Simulation summary

## SnZnO3 (No. 155)
DFT-PBEsol results
GH: 56.12 GPa
E_VRH: 151.7 GPa
elastic tensor component C11: 273.4 GPa
elastic tensor component C12: 153.8 GPa
elastic tensor component C13: 110.7 GPa

## CsCl-type CsI (Pm-3m)
MS2 results
remark: doubtful: the smearing may have much effect on the result
GH: 4.62 GPa
E_VRH: 12.25 GPa
elastic tensor component C11: 15.80 GPa
elastic tensor component C12: 9.50 GPa
polycrystalline Poisson's ratio ν (Hill average): 0.324
polycrystalline longitudinal sound velocity: 2.010 km s⁻¹
measured: shear modulus = 7.3 GPa (CsCl type), Young's modulus = 18 GPa (cubic, polycrystal, 293 K), C11 = 24.46 GPa (CsCl type, single crystal, 298 K), C12 = 6.7 GPa (CsCl type, single crystal, 298 K), Poisson's ratio = 0.256 (CsCl type, 300 K, Hill average of measured single-crystal constants, ultrasonic pulse), longitudinal speed of sound = 2.225 km/s (CsCl type, 286 K, Hill average of single-crystal elastic constants, ultrasonic pulse)

## MoN (No. 194)
DFT-PBE results
E_f: -0.64 eV per atom
measured: MoN (phase not stated): formation enthalpy = -70 kJ/mol

## NbFeCo2O6 (No. 14)
PBE+U results
maximum local spin moment: 4.290 μB

## Ni2Ge (No. 194), +3% axial strain in the [0001] direction
DFT-PBEsol results
near-Fermi-level density of states (DOS, window half-width ≈ 0.2 eV): 0.620 states/eV per atom
strain energy: 7.575 meV atom⁻¹
uniaxial stress σ (positive in tension): 6.912 GPa

## Sn2Au3Co3 (No. 166)
DFT (r2SCAN) results
near-Fermi-level density of states (DOS, window half-width ≈ 0.2 eV): 0.529 states/eV per atom
spin polarization P close to the Fermi level: -48.09 %
maximum local spin moment: 1.950 μB

## ZrHfCSe (No. 160)
SevenNet-0 (machine-learned potential) results
E_f: -1.21 eV per atom

## AlBNAs (No. 187)
PBE+D3(BJ) results
remark: doubtful
one-third of the trace of the high-frequency dielectric tensor: 9.672